Q: What does DFT (PBE) give for KFeS2 (C2/c)?
A: The net magnetization is 0.00 Bohr magnetons per atom.

Q: What does DFT (PBE) give for HfMoTi2O8 (P2)?
A: The net magnetization is 0.15 Bohr magnetons per atom.

Task: estimate the DFT (PBEsol) result for Cr2NaO4 (Imma, no. 74) (remark: not the ground state).
Answer: net magnetization 0.00 Bohr magnetons per atom

Q: What does DFT-LDA give for MnCdTe2 (R3m, no. 160) (remark: not the ground state)?
A: The net magnetization is 1.24 Bohr magnetons per atom.

Task: estimate the r2SCANh result for MoZrHf2O8 (Amm2, no. 38).
Answer: net magnetization 0.17 Bohr magnetons per atom

Q: What does r2SCAN meta-GGA give for PbNiLa3O8 (Cmcm, no. 63)?
A: The net magnetization is 0.23 Bohr magnetons per atom.

Task: estimate the DFT (PBE) result for Mn2CuAgAs2 (Pm, no. 6) (+1.5% strain applied along the [100] axis).
Answer: net magnetization 0.00 Bohr magnetons per atom

Task: estimate the r2SCAN meta-GGA result for Mn2La2O3Se2 (I4/mmm, no. 139).
Answer: net magnetization 0.00 Bohr magnetons per atom

Q: What does DFT-LDA give for FeRu (Pm-3m, no. 221)?
A: The net magnetization is 1.39 Bohr magnetons per atom.

Q: What does HSEsol give for ordered Mg0.5Cd0.5CuO2 (Pm, no. 6) (ordered Pm structure with 46% unlike-atom pairs)?
A: The net magnetization is 0.25 Bohr magnetons per atom.

Experiment gives Fe0.5Ni0.5 (alloy, Fm-3m) a saturation moment per atom of 1.56 μB (single crystal, 300 K, disordered, volume magnetization).
Q: What does r2SCAN meta-GGA give for FeNi (C2/m, no. 12)?
A: The net magnetization is 1.78 Bohr magnetons per atom.

Task: estimate the r2SCAN meta-GGA result for MnGeS2 (C2/m, no. 12) ((001) biaxial strain, ε∥ = -1.5%, ε⊥ = 0).
Answer: net magnetization 0.00 Bohr magnetons per atom